Crystal & Symmetry & Functional & Remark & Result \\
\hline
HfMoWO8 & P3m1 & DFT (LDA) & - & electron effective mass 0.83 electron masses \\
TeSe$_{2}$ & No. 166 & RPA@r2SCAN & - & formation energy 0.07 eV per atom \\
Pt$_{6}$Ag$_{2}$B & No. 225 & DFT-HSE06 & doubtful: it includes the strain energy of another functional's geometry & formation energy -0.17 eV per atom \\
AcAg$_{2}$BS$_{4}$ & No. 23 & DFT-PBEsol & - & volume 19.3 Å³ per atom \\